HfTiSe4 (P21/m), P21/m order with 25% unlike pairs | r2SCAN meta-GGA (remark: doubtful: it includes the strain energy of another functional's geometry) | relative energy taking the P21/m atomic ordering with 50% unlike-species pairs as zero: -4.692 meV per atom